First-principles data

compound, symmetry, system, theory, remark, E_surf [J m⁻²]
RbSbS3, P21, (011) surface, r2SCAN+rVV10, -, 0.3
ilmenite-type MnSnO3, -, (0001) facet, r2SCAN+U+rVV10, -, 0.9
TlCuTe, "P4/nmm, tetragonal", (001) facet, r2SCAN+rVV10, -, 0.2
Zr8N5, "C2/m, monoclinic", (20-1) facet, r2SCAN, -, 2.1
Ca3Os4Ge4, "I-43m, cubic", (310) facet, r2SCAN, -, 1.6
B2 MnNi, Pm-3m, (211) surface, r2SCAN, -, 2.3
Co5Al3, "Cmmm, orthorhombic", (110) facet, PBEsol, -, 2.6
Rh5Pt2, "C2/m, monoclinic", (31-1) facet, r2SCAN, -, 2.1
ZrNbCo4, "F-43m, cubic", (211) facet, r2SCAN, -, 2.5
orthorhombic Ag3Sn, -, (001) facet, r2SCAN, -, 0.7
MgCdZn2O4, I-42m, (112) surface, r2SCAN, -, 1.5
Zr5Co4Ni, "P4/mmm, tetragonal", (203) facet, r2SCAN, -, 2.3
ScPd5, P6/mmm, (11-21) surface, r2SCAN, perhaps lowered by a distortion, 0.9
Pt5ZnSi, P4/mmm, (113) surface, r2SCAN, -, 1.7
AcHf2N3, "Immm, orthorhombic", (101) facet, r2SCAN, -, 1.4
ordered In0.5Ga0.5Bi, "I-42d, tetragonal", (110) facet, r2SCAN+rVV10, -, 0.5
Cr2B3, "Cmcm, orthorhombic", (131) facet, r2SCAN, -, 2.4
Laves phase Ti2Ni3Si, -, "(20-23) facet, spin polarization neglected", PBEsol, -, 2.5
ZrNbP, "Pnma, orthorhombic", (101) facet, r2SCAN, -, 2.1
CdSnP2 chalcopyrite, -, (116) facet, r2SCAN, -, 0.7
VO, "Pmmn, orthorhombic", (111) facet, r2SCAN+U+rVV10, -, 2.2
V6Si5, "Ibam, orthorhombic", (141) facet, r2SCAN, -, 2.4
A15 V3Ir, -, (321) facet, r2SCAN+rVV10, -, 3.7
ordered ZnGeSb0.5As1.5, "C2, monoclinic", (111) facet, r2SCAN+rVV10, may be polar, 0.8